Simulation summary

- Co₉MoTa₂ [R-3m]: DFT-PBEsol near-Fermi-level density of states (DOS, window half-width ≈ 0.4 eV) 0.981 states/eV per atom
- NbYMg₄O₈ [I-4]: SevenNet-l3i5 (machine-learned potential) K_0 81 GPa
- GaAlIn₆S₈ [Amm2]: rSCAN orientationally averaged effective hole mass (harmonic average) 0.571 m_e
- AlAgSeS [I2₁2₁2₁]: DFT-PBEsol wavenumber of the lowest-lying optical phonon at the Brillouin zone centre (negative if imaginary) 11.30 cm^-1
- alpha-GaPO₄, (0001) plane strained biaxially by +1.5%, remaining dimensions unchanged: DFT-PBE (remark: doubtful: the differences between the cells may be largely numerical noise or rounding) electron band mass 0.52 m_e
- MgSnN2 [Pna21]: MACE-MPA-0 (machine-learned potential) mean atomic volume 14.4 Å³/atom
- Cs₂O₆IBr [Cm]: r²SCAN+D4 (remark: doubtful: it includes the strain energy of another functional's geometry) E_form -0.99 eV atom⁻¹
- Cu₄SbCo₃O₈ [R-3m]: DFT-r2SCAN maximum atom-resolved spin moment 2.730 Bohr magnetons